Computed values

* Nb2AuGa3 [P63/mmc]: r2SCAN interband ε_2 at 0.5 eV 48, interband ε_2 at 0.75 eV 46, interband ε_2 at 1 eV 35, interband ε_2 at 1.25 eV 31, interband ε_2 at 1.5 eV 28, interband ε_2 at 2 eV 25
* Mg8RhIn5 [I-4, #82]: r2SCAN reflectivity at 450 nm 78 %, reflectivity at 550 nm 79 %, reflectivity at 633 nm 79 %, reflectivity at 650 nm 79 %
* CsReCl4 [Ama2]: r2SCAN+rVV10 dE_g/dP -12.8 meV/GPa, theoretical V(dE_g/dV) 0.23 eV, theoretical a_V (lowest direct gap) 0.18 eV, bulk modulus B 17.9 GPa
* BaIrCu2 [R-3m]: r2SCAN ρλ along the worst axis 57.3 ×10⁻¹⁶ Ω m²